PBEsol (partly with r²SCAN force constants) + T-matrix and Boltzmann transport run on ZB InP, carbon interstitial defect (C(i)), charge +2, no free-carrier scattering, 1e20 defects/cm³ (remark: the same calculation in r2SCAN missed its lab check on dopants that give free carriers; the defect's scattering is probably a little low; from a small supercell, whose images affect the defect strongly) finished: average phonon-defect relaxation rate 1/τ at 0.5 THz, force-constant change only = 0.73 ns⁻¹, average phonon-defect relaxation rate 1/τ at 1 THz, force-constant change only = 170 ns⁻¹, average phonon-defect relaxation rate 1/τ at 1.5 THz, force-constant change only = 64 ns⁻¹, average phonon-defect relaxation rate 1/τ at 2 THz, force-constant change only = 67 ns⁻¹, average phonon-defect relaxation rate 1/τ at 3 THz, force-constant change only = 50 ns⁻¹
r²SCAN+rVV10 run on Cl-adsorbed In0.5Ga0.5As(110) (θ = 1.4 Cl/nm², initially adsorbate-free surface), 1.46 nm² cell (remark: a rebuilt layer, which a real surface needn't reach; the alloy is an ordered stand-in) finished: initial mean Bader charge of surface Ga later bonded to 1 added Cl = 0.70 e, mean Bader charge of surface Ga bonded to 1 added Cl, after modification = 0.93 e, d_bb(Ga–As), mean over intact back bonds, before modification, surface Ga bonded to 1 added Cl = 2.453 Å, mean Ga–As back-bond length after modification, intact back bonds of surface Ga bonded to 1 added Cl = 2.497 Å
r²SCAN run on amorphous In-Ga-Zn oxide (In:Ga:Zn = 5:1:3), Ga atom (neighbours O at 1.79, 1.87, 1.87 and 1.94 Å; nearest metal Ga at 3.05 Å), defect-free, quenched sample 5 (remark: not checked against measurements; a learned potential made the glass) finished: Ga 1s BE shift (initial state only) vs. mean Ga BE of the defect-free film = 0.15 eV
rev-vdW-DF2 run on solid Cr(C7H5F3)(CO)3 (C7H5F3 has SMILES FC(F)(F)c1ccccc1), molecular crystal, space group P21/c, 4 formula units per primitive cell (remark: this method missed its lab check on differences between like compounds; probably too high, as the crystal has no thermal expansion or disorder; a free molecule wasn't fully relaxed; a very soft mode may overstate the entropy and pressure) finished: ΔS_sub(298 K, 1 bar) = 225 J/(mol K)
r²SCAN run on amorphous phase of In-Ga-Zn-O with 2:1:3 cation stoichiometry, Zn atom (bonded to 4 O; 3.98 Å from the defect) at interstitial H (charge -1; as a hydroxyl; nearest metals Zn at 2.4 Å, Zn at 2.5 Å, Ga at 2.5 Å, In at 2.8 Å and Ga at 3.0 Å) (remark: not checked against measurements; a learned potential made the glass; metals trap two of the electrons, and in HSE06 such forms are almost never as stable as charge +1; includes a lasting rearrangement of the glass; without the cell's charged background, about 0.2 eV higher per unit of positive charge; with the core hole its sign may differ) finished: Zn 1s BE shift (initial state only) vs. mean Zn BE of the defect-free film = -0.10 eV, Zn 1s binding energy shift without final-state effects, relative to the same atom in the absence of the defect = 0.00 eV
r²SCAN ΔSCF on r²SCAN+rVV10 geometries run on clean Cu(111) surface, F atom (bonded to S; F-S 1.69 Å; one of 2 alike) of intact adsorbed SF4, coverage 1.14 per nm² (remark: its lab check passed, but had no case like this) finished: F 1s binding energy (referenced to the Fermi level, calibrated to one measured line) = 685.01 eV
optB88-vdW//rev-vdW-DF2 run on reaction HfBr4(gas) + 2 SiH4(gas) ⟶ HfSi2(solid) + 2 H2(gas) + 4 HBr(gas) (remark: this method missed its lab check, putting depositions too far uphill) finished: ZPE-uncorrected reaction energy (electronic energies only) = 4.00 eV, free energy change of the reaction at 200 °C, 1 bar of each gas = 2.25 eV, free energy change of the reaction at 300 °C, 1 bar of each gas = 1.91 eV, free energy change of the reaction at 400 °C, 1 bar of each gas = 1.58 eV
DD-PBE0 on HSE06 geometries run on monoclinic Ga2O3, zinc–hydrogen complex (Zn(Ga)–H(i)), charge +1, spin 1/2, on the Ga site with 4 O at a mean 1.84 Å, about C1 symmetry, nucleus: Ga with 6 O at 1.92 to 2.06 Å, 2.04 Å from the atom with the most spin (remark: the sign means little, as η is near 1) finished: C_Q(⁶⁹Ga) = 11.7 MHz
detailed balance with unit sticking on rev-vdW-DF2 run on H2O on Ir(100) (remark: this method missed its lab check on binding energies) finished: common logarithm of the desorption rate coefficient k_des in s⁻¹ at 200 °C = 9.5, common logarithm of the desorption rate coefficient k_des in s⁻¹ at 300 °C = 10.3, common logarithm of the desorption rate coefficient k_des in s⁻¹ at 400 °C = 10.9
RPBE on rescaled r²SCAN geometries run on Au in Fm-3m, chlorine interstitial defect (Cl(i)), most stable site, Cl taken from HCl with release of H2 (remark: not checked against measurements; the small cell strains the interstitial, raising its energy) finished: solution energy without ZPE correction = 4.02 eV, ΔE_sol (with r2SCAN ZPE correction) = 4.02 eV
r²SCAN ΔSCF on r²SCAN+rVV10 geometries run on aminated monoclinic HfO2(001) (bridging NH2: 3.8 nm⁻², bridging OH: 3.8 nm⁻²), surface Hf atom (bonded to 5 O and N, and to N of the adsorbate; 1.2 Å below the adsorbate-free surface's top heavy atom) beside reacted Sn(NMe2)4 (turned into C8H25N4Sn (with H from the slab, on Hf and N)), coverage 0.95 per nm² (remark: its lab check passed, but had no case like this; the surface is metastable, as it has a lower form; other products may be lower; less sure for a transition metal in a compound) finished: Hf 4f7/2 binding energy shift relative to the substrate peak = -0.05 eV, initial-state part of BE(Hf 4f7/2) − BE(substrate Hf 4f7/2) = -0.04 eV, final-state contribution to the Hf 4f7/2 core-level shift relative to the substrate peak = -0.01 eV
RPBE run on In2 O3 in Ia-3, bixbyite-type structure, in shear on (011) along [100], other stresses relaxed (remark: not checked against measurements; earlier instabilities weren't tested) finished: γ_eng at τ_peak = 21 %
harmonic transition-state theory on r²SCAN+rVV10//rev-vdW-DF2 run on surface reaction ZrF2* → ZrF* + F* on aluminum-terminated D023-ZrAl3(110) (remark: the same calculation in rev-vdW-DF2 missed its lab check on barriers; the saddle has no imaginary mode on a rigid slab) finished: decadic logarithm of the forward rate coefficient in s⁻¹ at 200 °C = 1.9, decadic logarithm of the forward rate coefficient in s⁻¹ at 300 °C = 3.8, decadic logarithm of the forward rate coefficient in s⁻¹ at 400 °C = 5.2, log10 of the reverse rate coefficient in s⁻¹ per surface site at 300 °C, for unit coverages of the reacting species = 5.4
harmonic transition-state theory on rev-vdW-DF2 run on the reaction Al(N(CH3)2)3* → Al(N(CH3)2)2* + N(CH3)2* on Al-terminated θ-CuAl2(001) precovered with 6.6 I per nm², 1.83 nm² cell (remark: this method missed its lab check on clean surfaces' barriers; the surface itself rearranges; only an estimate, as no saddle converged; may be too fast, as any rise to the separated fragments isn't counted; further bonds break past the saddle) finished: decadic logarithm of the forward rate coefficient in s⁻¹ at 200 °C = -27.6, decadic logarithm of the forward rate coefficient in s⁻¹ at 300 °C = -20.4, decadic logarithm of the forward rate coefficient in s⁻¹ at 400 °C = -15.4, log10 of the reactive sticking probability at 300 °C, assuming no blocking by the layer = -31.4
PBEsol run on SiO2(101) (α-cristobalite, 4.9 single silanols/nm²), band of the Si-O stretch of OH bonded to Si (the lower in wavenumber of 2 such; 2 modes per cell) at the reacting site after the step O-Ru(C5H5)* + HCOOH → O-Ru(O2CH)* + CpH (earlier: RuCp2 binds at O-H and loses Cp as CpH), 1.6 nm² cell (remark: such values missed their lab check in r2SCAN+rVV10; the product may have lower forms) finished: intensity-weighted average harmonic wavenumber = 899 cm-1
HSE06 run on InAl3P4 in P-43m, Sc on In's site, an ordered alloy finished: single stable charge state of the dopant = 0.00 e
TASK on r²SCAN+rVV10 geometries run on short-circuited capacitor of tetragonal P4mm PbZr0.5Ti0.5O3(001) with Rh-terminated RhAl(001) electrodes, 17 cation planes thick, ending in PbO, ordered alloy, CsCl-type RhAl strained to fit the film, abrupt single-domain model (remark: the same calculation in r2SCAN+rVV10 missed its lab check; the electrode is strained by up to 5.2%; includes any change in the interface's bonding) finished: change in electron Schottky barrier height on polarization reversal (P away from minus toward the electrode) = 0.46 eV
RPBE//r²SCAN+rVV10 run on 2×1-reconstructed Si(001) with rebonded SB steps and no spectator adsorbates, reaction SiH2Cl* → SiHCl* + H* (decomposition of an adsorbed fragment; the group's H moves to a surface Si atom that is two bonds from its site, and its Si atom bonds to a surface Si atom that is bonded to its site) at two neighbouring rebonded atoms at a step's foot (Si-SiH2Cl and Si-Cl), 4.73 nm² cell (remark: r2SCAN+rVV10 missed its lab check on barriers; a bare dimer is flat rather than buckled in some state; its electronic state is in doubt; the steps were kept buckled, though a level form with spins is lower in some methods) finished: activation energy (largest minimum-to-saddle rise) = 0.67 eV, reverse activation barrier, largest minimum-to-saddle rise = 1.05 eV
HSE06 ΔSCF on r²SCAN geometries run on Hf1 O4 Zr1 in Pc, aluminum–yttrium complex (Al(Hf)–Y(Hf)), polar orthorhombic phase, Hf and Zr in alternate (001) planes, charge -2, atom: Al with 6 O at 1.90 to 2.05 Å, part of the defect (remark: such values missed their lab check, which had only other elements) finished: Al 2p core-level binding energy shift relative to substitutional Al on the Hf site in charge state -1 = -0.26 eV
RPBE//rev-vdW-DF2 run on reaction Co(tmeda)Cl2* → Co(CH3N(CH2)CH2CH2N(CH3)CH3)Cl2* + H* on Si-terminated CoSi2(111) precovered with 6.1 I per nm², 1.49 nm² cell, tmeda: tetramethylethylenediamine (remark: the layer rearranges into a higher form than its reference, and a lower one may exist; the search may have missed a lower arrangement of the layer; the barrier may be too low, as DFT didn't follow the whole path) finished: transition-state energy relative to the gas-phase reactant = 3.50 eV
r²SCAN on HSE06 geometries run on rutile TiO2, gallium–vacancy complex (Ga(Ti)–V(O)), charge 0, spin 1/2, about C1 symmetry, nucleus: O with 3 Ti at 1.86 to 2.01 Å, 2.01 Å from the atom with the most spin (remark: the defect's images may have set the spin's place; in a test radical the isotropic part was over 25% off the all-electron value) finished: ¹⁷O isotropic hyperfine coupling constant = 4.01 MHz, ¹⁷O anisotropic HFCC A_aniso (A∥ = A_iso + 2A_aniso) = -2.08 MHz
HSE06 run on Al3 As4 In1 in P-43m, substitutional iridium impurity at the indium site (Ir(In)), an ordered alloy finished: 0–0 transition energy for hole capture starting from charge state -1 = 1.13 eV, structural relaxation energy after a defect of charge -1 captures a hole = 0.22 eV, avg. phonon energy (h⁺ capture at q = -1) = 28 meV, lower-bound Huang-Rhys factor for capture of a hole by the defect with charge -1 = 7.9, classical energy barrier for hole capture by multiphonon emission at charge -1 = 0.93 eV, PL peak position for radiative hole capture by the -1 charge state = 0.91 eV
r²SCAN run on a-GaZnO (Ga:Zn = 1:2), O atom (bonded to 1 Ga and 2 Zn; 3.34 Å from the defect) at an O vacancy with one H 4.0 Å away (charge -1; as H on metal; the missing O was bonded to 1 Ga and 2 Zn; the metals nearest to the vacant site are Zn at 1.4 Å, Zn at 1.7 Å, Ga at 2.1 Å, Ga at 3.1 Å and Zn at 3.2 Å) (remark: not checked against measurements; a learned potential made the glass; metals trap two of the electrons, and in HSE06 such forms are almost never as stable as charge +1; without the cell's charged background, about 0.2 eV higher per unit of positive charge; with the core hole its sign may differ) finished: O 1s BE shift (initial state only) vs. mean O BE of the defect-free film = -0.39 eV, O 1s binding energy shift without final-state effects, relative to the same atom in the absence of the defect = -0.08 eV
HISS run on zinc-blende SiGe in F-43m, phosphorus–vacancy complex (P(Si)–V(Si)), an ordered alloy, net spin 0 μB at charge +1 and 1 μB at charge 0 (remark: the same atoms are lower as another defect; the spin is unsure) finished: mass-weighted lattice relaxation ΔQ between the +1 and 0 charge states = 4.73 amu^½ Å, ΔR_max between charge states +1 and 0 = 0.29 Å
PBEsol run on clean W(110) surface, band of the bend of CH bonded to two C and W (the 5th highest in wavenumber of 7 such; one mode per cell) at the reacting site after the step aniline → NHPh* + H* (aniline dissociates at a bond to H), 1.1 nm² cell (remark: such values missed their lab check in r2SCAN+rVV10; the product may have lower forms) finished: band position (harmonic approximation) = 785 cm-1
r²SCAN+rVV10//rev-vdW-DF2 run on H2 adsorbed on a (211) rhodium surface already carrying 2.2 acetylacetonate groups per square nanometer, 1.78 nm² cell, acac: acetylacetonate (remark: the slab's lower magnetic state isn't used; a rough estimate, and no saddle) finished: energy required to push the molecule through the adsorbed layer, relative to the gas = 0.10 eV
HSE06 run on A-La2O3, substitutional strontium impurity at the lanthanum site (Sr(La)) (remark: r2SCAN misplaces the host's 4f levels; the host's gap may be too narrow; not checked against measurements) finished: (2+/+) level relative to the valence band maximum = 0.34 eV, (2+/+) level's depth below the conduction band minimum = 4.89 eV
DD-PBE0 on r²SCAN geometries run on extra Ag atom in fluorosilicate glass (SiOF) with 7% F, charge -1, Fermi level at mid-gap, mean over cells' lowest sites (remark: not checked against measurements; the glass is a bond-switching model) finished: solution energy relative to a free Ag atom = 3.44 eV
r²SCAN with a full core hole run on a-InZnO (In:Zn = 5:1), O atom (neighbours Zn at 2.08 Å (which has 4 O), In at 2.18 Å (5 O), In at 2.20 Å (6 O), In at 2.35 Å (6 O)), defect-free, quenched sample 2, 1 eV broadening, energy scale calibrated to ZnO's measured peak (remark: such values missed their lab check; a learned potential made the glass) finished: O K-edge absorption threshold (taken at a cross-section of 0.25 Mb) = 531.08 eV, center of mass of the O K-edge XAS spectrum between 528 and 548 eV = 538.18 eV, X-ray absorption peak energy E_p (O K edge, 1st of 2 peaks) = 533.0 eV, energy of the 2nd of 2 maxima in the oxygen K-edge X-ray absorption spectrum = 537.7 eV
binary-encounter-Bethe (BEB) theory on G0W0 levels//ωB97X-D3(BJ) run on gaseous Rh(Me-amd), name: (N,N'-dimethylacetamidinato)rhodium (remark: not checked against measurements; a ground state's spin is unsure) finished: maximum total ionisation cross section by electron impact = 26.0 Å², position of the maximum in the electron ionisation cross-section = 70 eV
HSE06 on r²SCAN geometries run on amorphous phase of In-Ga-Zn-O with 1:1:4 cation stoichiometry, H atom (neighbours Zn at 1.57 Å (which has 3 O), In at 1.95 Å (4 O); nearest O at 2.34 and 2.54 Å) at an O vacancy with one H 3.6 Å away (charge 0; as H on metal; the missing O was bonded to 2 In and 2 Zn; the metals nearest to the vacant site are In at 1.9 Å, In at 2.2 Å, Zn at 2.3 Å, Zn at 2.5 Å and In at 3.5 Å) (remark: not checked against measurements; a learned potential made the glass; it may ionize in a larger cell; this form is never the stable one in HSE06) finished: isotropic ¹H HFCC = 5.0 MHz, ¹H HFCC (smallest-magnitude principal component) = 3.5 MHz, second-strongest principal hyperfine coupling to the hydrogen-1 nucleus = 4.2 MHz, ¹H hyperfine coupling tensor principal component (largest in magnitude) = 7.4 MHz
DD-r²SCAN + one-dimensional multiphonon theory with HSE06 coupling run on alpha-Al2O3 in R-3c, silver interstitial defect (Ag(i)), net spin 0 μB at charge +1 and 1 μB at charge 0 (remark: the same atoms are lower as another defect; one charge is never the lowest (negative U); from an extrapolated curve; near or past the s-wave limit, so it only shows fast capture; such values missed their lab check badly, and real capture can be far faster) finished: direct MPE electron capture cross section at 300 K (initial charge +1) = 3.5e-12 cm²